First-principles data

Formula; Space group; Method; Mass of O2 liberated in step 1 per unit mass of starting material [%]
BiTiNbO6; Pna21; r2SCAN+U; 5.4
Er2NpO6; P42/mnm; r2SCAN+U; 1.0